Computed values

Crystal; Case; Method; Distance from Ta to its nearest bonded F neighbour [Å]; Longest Ta–F bond length [Å]; Bonded Ta–H distance [Å]; Perpendicular height above the outermost heavy atom of the adsorbate-free substrate [Å]
H-terminated Si(111) (one H per top-layer Si atom); Ta atom (bonded to 5 F and H) of intact adsorbed TaF5, 0.87 nm⁻² coverage; r2SCAN+rVV10; 1.84; 1.88; 2.11; 3.5